PBEsol predicts that rutile-type MnF₂ (remark: not the ground state; without LO-TO splitting) has a highest-frequency Γ mode without LO–TO splitting of 464 cm^-1. In the lab, it shows a highest zone-centre phonon of 476 cm⁻¹ (rutile, single crystal, 298 K, B2g, highest Raman-active mode; infrared modes not listed, Raman scattering).

PBEsol predicts that SrAl2ZrO6 [R32] (remark: doubtful) has an average nearest-neighbor distance at the 3-coordinate Zr site of 2.057 Å.

PBE+D3(BJ) predicts that ZnSnO₂ [P4mm] has an atomic volume of 16.8 Å³ per atom.

PBEsol predicts that cubic ZrO2 [Fm-3m] has a heat of formation of -3.50 eV/atom. In experiments on ZrO2 (baddeleyite, P21/c), the formation enthalpy is -1100.6 kJ/mol.

SCAN predicts that Na₄Br₃Cl [Pm-3m] has an atomic volume of 24.6 Å³ per atom.

PET-OMAD-S (machine-learned potential) gives TaW₂CuAl₇ [Cm] (remark: without LO-TO splitting) a highest-frequency Γ mode without LO–TO splitting of 383 cm^-1.

PBE gives SrBaRhO₄ [I4mm] ((001) biaxial strain, ε = -1.2%) (remark: doubtful) a near-Fermi-level density of states (DOS, window half-width ≈ 0.2 eV) of 0.468 states/eV per atom, a spin polarization P close to the Fermi level of -33.18 % and a maximum local spin moment of 0.546 Bohr magnetons.

LDA gives Mo₂PtAg [Pmm2] a longest center-to-vertex distance in the Ag coordination polyhedron of 2.827 Å.

SCAN predicts that Ti₂WMoSi₄ [Pm] (remark: doubtful: it includes the strain energy of another functional's geometry) has a heat of formation of -0.41 eV/atom.

r2SCAN gives LaAlNb₂O₈ [Cm] an atomic volume of 14.5 Å³ per atom.

PET-OMat-S (machine-learned potential) gives half-Heusler ZrPtGe (lattice parameters set to TiPtGe values) a lowest zone-centre optic mode frequency (negative when imaginary) of 204.8 cm^-1.

LDA (VWN) gives AlMoCo4 [F-43m] a net magnetization of 0.00 μB/atom.

SevenNet-l3i5+D3(BJ) (machine-learned potential) predicts that Al4As3Sb [Cm] has a B_0 of 62 GPa.

LDA gives Cs₂CuGaCl₆ [P-3m1] an electron effective mass m* of 0.74 m_0.

r2SCAN gives BiPb₂TaO₆ [Fm-3m] (remark: doubtful: it includes the strain energy of another functional's geometry) a heat of formation of -1.82 eV/atom.

PBE+U predicts that laihunite (Fe₃Si₂O₈) has an atomic volume of 11.4 Å³ per atom.

LDA gives Cd2SSe [Pmn21] (+3.6% shear strain between [100] and [010]) a strain energy per atom of 1.650 meV atom⁻¹ and a τ_shear of 0.579 GPa.

PBEsol gives Mg₄ZnO₅ [I4/mmm] (remark: doubtful: it includes the strain energy of another functional's geometry) a heat of formation of -2.54 eV/atom.

PBE+D3(BJ) gives Ga₂NP [Amm2] a theoretical density of 4.689 g/cc, an average nearest-neighbor distance of 1.965 Å, a lattice parameter a of 3.663 Å, a unit-cell parameter b of 5.840 Å, a unit cell dimension c of 6.106 Å and an average Ga-site bond length (first coordination sphere) of 1.914 Å.

AM05 gives TaNbRu₅Pt [Pmm2] a near-Fermi-level density of states (DOS, window half-width ≈ 0.2 eV) of 0.909 states/eV per atom.

PET-OMAD-S+D3(BJ) (machine-learned potential) gives W₂S₃Se [Pmm2] (+2% uniaxial deformation along [001]) a lowest zone-centre optic mode frequency (negative when imaginary) of 30.39 cm^-1.

PBE gives LaScSi₂O₇ [C2] an electron effective mass m* of 2.48 m_0.

PBEsol gives hcp Mo a near-Fermi-level density of states (DOS, window half-width ≈ 0.2 eV) of 1.279 states/eV per atom and an average band velocity magnitude at E_F of 5.266 10⁵ m/s.

PBEsol predicts that wurtzite InAs [P6₃mc] has a B_0 of 55 GPa. Experiment gives InAs (cubic, F-43m) a bulk modulus of 58 GPa.

PBE gives CdSSe₄ [Pmn2₁] an atomic volume of 36.2 Å³ per atom.

LDA gives cubic BaZrO₃ [Pm-3m] (+1.6% uniaxial deformation along [111]) a strain energy per atom of 2.458 meV atom⁻¹ and a uniaxial stress (tension positive) of 3.581 GPa.

PBE gives SnGe11 [P3m1] an atomic volume of 24.9 Å³ per atom.

PBEsol gives Sc₃InN₄ [R-3m] (-4.5% uniaxial deformation along [0001]) a lattice parameter a of 3.239 Å, a unit cell dimension c of 29.70 Å, a theoretical density of 5.643 g/cc, an average nearest-neighbor distance of 2.229 Å, a minimum distance from N to its nearest neighbors of 2.209 Å and a longest center-to-vertex distance in the N coordination polyhedron of 2.284 Å.

r2SCAN+rVV10 gives Ta3SbO10 [P4mm] a calculated energy band gap of 2.09 eV.

vdW-DF-cx predicts that Ca₃AsSb [Pmm2] ((001) biaxial strain, ε = +2%) has an electron effective mass m* of 0.28 m_0.

r2SCAN+SOC gives Hf₃Si₂ [P6₃/mmc] (remark: doubtful: it includes the strain energy of another functional's geometry) a heat of formation of -0.14 eV/atom.

PBEsol+U gives K2NiF4-type K₂MnF₄ (-1.5% uniaxial deformation along [110]) a net magnetization of 0.00 μB/atom.